Calculations on CdHgSnGeAs4 (I-4) with DFT (r2SCAN) yield a DOS near E<sub>F</sub> (about ±0.4 eV) of 0.132 states/eV per atom, a maximum zone-centre phonon frequency ω<sub>max</sub> of the modelled cell of 257.2 1/cm and a mixing enthalpy with respect to I-42m Cd<sub>2</sub>SnGeAs<sub>4</sub> and I-42m Hg<sub>2</sub>SnGeAs<sub>4</sub> of 0.782 meV atom⁻¹.

With TPSS, we obtain for cubic P1 Pd1 Y1 (F-43m, #216) a formation energy per atom of -1.01 eV per atom.

With DFT (LDA), we obtain for tetragonal Ag1 Cu1 Se4 Si1 Zn1 (I-4, #82) a mixing enthalpy with respect to I-42m Cu<sub>2</sub>ZnSiSe<sub>4</sub> and I-42m Ag<sub>2</sub>ZnSiSe<sub>4</sub> of 5.626 meV atom⁻¹.

With DFT (r2SCAN), we obtain for monoclinic Al2 Cu1 I1 Se3 (Cm, #8) an electron effective mass m* of 0.21 mₑ.